First-principles data

## near-interface V_O in a HfO₂/SiO₂/Si(001) heterostructure, in amorphous SiO₂, 0.1 Å from interface 1 with the upper Si(001) face, site coordinated by 2 Si
HSE06 results
remark: one site in one model; shallow levels aren't counted
stable defect charge state q from VBM to CBM of Si: 0.00 e

## O vacancy adjacent to the Si(001)/SiO₂ interface in model 2, at a depth of 3.9 Å in amorphous SiO₂ from interface 1, 2-fold coordinated by Si
HISS results
remark: one site in one model; shallow levels aren't counted
stable defect charge state q from VBM to CBM of Si: 0.00 e

## interstitial O near the Si₄O₅N₂/Si(001) interface, 0.5 Å into the Si from interface 2, bonded to 2 Si at charge 0
TASK results
remark: one site in one model; shallow levels aren't counted
stable defect charge state q from VBM to CBM of Si: 0.00 e

## N dangling bond (backed by two Si) with S in place of the N near the interface of Si3N4 on Si(001), in the amorphous Si₃N₄, 0.6 Å away from interface 2
HSE06 results
remark: one site in one model; shallow levels aren't counted
stable defect charge state q from VBM to CBM of Si: 0.00 e

## trivalent Si center back-bonded to two Si atoms and one O atom near the Si(001)/HfO₂ interface, 0.5 Å inside the Si from interface 1, where its top (001) surface meets HfO₂
r2SCAN results
remark: one site in one model; shallow levels aren't counted
stable defect charge state q from VBM to CBM of Si: 0.00 e